First-principles data

formula, space group, method, atomic volume [Å^3/atom]
Ca2CoGa2, "C2/m, no. 12", DFT (r2SCAN), 22
YPt8Ag3, "R3m, no. 160", DFT (r2SCAN), 17
Ti2PdAu, P4/mmm, DFT (r2SCAN), 16
NaCaBr3, "R-3, no. 148", r2SCAN+rVV10, 30
BaLaCuRuO6, "I-4, no. 82", r2SCAN+U, 13
Cr2O(PO4)2, "Pnma, no. 62", r2SCAN+U, 12
La2Mo2N5, P4/mmm, DFT (r2SCAN), 14
Ba2MgAl, "Cmcm, no. 63", DFT (r2SCAN), 37
CuZn(SeO3)2, P21/c, r2SCAN+U, 12
Lu2Au2Sn, P42/mnm, DFT (r2SCAN), 22
AgInGa4, "C2/m, no. 12", DFT (r2SCAN), 20
CaRh2Ga9, "P6/mmm, no. 191", DFT (r2SCAN), 18
Zr3Ir2PtAl3, "P-62m, no. 189", DFT (r2SCAN), 17
BaBiGaO4, "P21/m, no. 11", DFT (r2SCAN), 18
C14H10BrF3O4, "P-1, no. 2", r2SCAN+rVV10, 10
Mg3Cr2O8, C2221, r2SCAN+U, 11
SrLaZn4, "Imm2, no. 44", DFT (r2SCAN), 23
MgV4O10, "P-1, no. 2", r2SCAN+U, 14
Mg7In, "P-6m2, no. 187", DFT (r2SCAN), 22
Sc4Rh2Pt, "R-3m, no. 166", DFT (r2SCAN), 19
Sc3SbO7, C2221, DFT (r2SCAN), 12
Cs4Zn2PbGe, "Amm2, no. 38", DFT (r2SCAN), 42
Na5AuO2Se, "P4/mmm, no. 123", DFT (r2SCAN), 20
Ac2AsBr2, "R-3m, no. 166", r2SCAN+rVV10, 35